Calculated properties

When gaseous Ni(CH3)2 is calculated with r2SCAN-D4//ωB97X-D3(BJ) (remark: a ground state's spin is unsure), the energy of the singlet relative to the triplet is -21.9 kJ/mol.